First-principles data

Calculations on the V_As⁰ defect (site 1 of 3) in GaAl6P4As3 (space group R3m, rhombohedral) (42 atoms per supercell, pure elements as reference) with HSE06 (remark: doubtful: it includes the strain energy of another functional's geometry) yield a formation energy E_f of 4.51 eV.
Calculations on the V_Pa⁰ defect in PaP2 (space group P4/nmm, tetragonal) (supercell of 24 atoms, under phosphorus-rich conditions) with PBEsol yield a formation energy E_f of 2.33 eV.
Calculations on the V_Ag⁰ defect in AgCd2GaSe4 (space group Cm, monoclinic) (32 atoms per supercell, pure elements as reference) with PBEsol yield a formation energy E_f of 0.69 eV.
With rev-vdW-DF2, we obtain for the Sn_Si⁰ defect (site 2 of 9) in SnGe6Si9 (space group Pm, monoclinic) (32 atoms per supercell, pure elements as reference) (remark: doubtful: it includes the strain energy of another functional's geometry) a formation energy E_f of 0.76 eV.